DFT results

Crystal; Space group; System; Functional; Remark; Result
w-aluminum nitride; -; Mg_Al-H_i pair, lowest-energy configuration for each charge state; DFT (r2SCAN); "the pair may not be bound; not checked against measurements"; "min eig(Pij), elastic dipole tensor, q = -2, EF − E_VBM = 0 (positive for expansion) 1.4 eV; middle eigenvalue of the elastic dipole tensor, charge state -2, EF at the valence band maximum (positive for lattice expansion) 18.1 eV; P1 in the -2 charge state for EF = Ev (elastic dipole principal values ordered P1 ≥ P2 ≥ P3, positive for dilatation of the crystal) 18.8 eV"
diamond cubic silicon; Fd-3m; As_Si-Cl_i pair, lowest-energy configuration for each charge state; DFT (r2SCAN); -; "P_min (q = 0), lowest principal value of the elastic dipole tensor Pij (P > 0 for expansion) 4.0 eV; intermediate eigenvalue of the elastic dipole tensor in charge state 0 (positive for lattice expansion) 5.6 eV; maximum eigenvalue of the elastic dipole tensor Pij for q = 0 (positive = expansive) 29.7 eV"
4H-silicon carbide; P63mc; B_C-P_C pair, lowest-energy configuration for each charge state; DD-r2SCAN; not checked against measurements; "P_min (q = 0), lowest principal value of the elastic dipole tensor Pij (P > 0 for expansion) 23.6 eV; intermediate eigenvalue of the elastic dipole tensor in charge state 0 (positive for lattice expansion) 24.9 eV; maximum eigenvalue of the elastic dipole tensor Pij for q = 0 (positive = expansive) 25.1 eV"
wurtzite GaN; P63mc; interstitial H, in its lowest form at each charge; DFT (r2SCAN); not checked against measurements; "min eig(Pij), elastic dipole tensor, q = +1, EF − E_VBM = 0 (positive for expansion) 8.3 eV; middle eigenvalue of the elastic dipole tensor, charge state +1, EF at the valence band maximum (positive for lattice expansion) 8.3 eV; P1 in the +1 charge state for EF = Ev (elastic dipole principal values ordered P1 ≥ P2 ≥ P3, positive for dilatation of the crystal) 9.6 eV"
α-alumina; -; Ge_Al-H_i pair, lowest-energy configuration for each charge state; DD-r2SCAN; "the supercell may bias an open shell's anisotropy; not checked against measurements"; "min eig(Pij), elastic dipole tensor, q = -1, EF − E_VBM = 0 (positive for expansion) 10.4 eV; middle eigenvalue of the elastic dipole tensor, charge state -1, EF at the valence band maximum (positive for lattice expansion) 26.6 eV; P1 in the -1 charge state for EF = Ev (elastic dipole principal values ordered P1 ≥ P2 ≥ P3, positive for dilatation of the crystal) 26.6 eV"
monoclinic HfO2; P21/c; interstitial H, in the lowest form on its migration path; hybrid DFT (HSE06); "a rival form or path lies close; not checked against measurements"; "min eig(Pij), elastic dipole tensor, q = +1, EF − E_VBM = 0 (positive for expansion) -1.6 eV; middle eigenvalue of the elastic dipole tensor, charge state +1, EF at the valence band maximum (positive for lattice expansion) 1.4 eV; P1 in the +1 charge state for EF = Ev (elastic dipole principal values ordered P1 ≥ P2 ≥ P3, positive for dilatation of the crystal) 5.5 eV"
β-silicon nitride; P63/m; Si_N-v_N pair, lowest-energy configuration for each charge state; DD-r2SCAN; not checked against measurements; "P_min (q = 0), lowest principal value of the elastic dipole tensor Pij (P > 0 for expansion) -2.7 eV; intermediate eigenvalue of the elastic dipole tensor in charge state 0 (positive for lattice expansion) 23.1 eV; maximum eigenvalue of the elastic dipole tensor Pij for q = 0 (positive = expansive) 39.0 eV"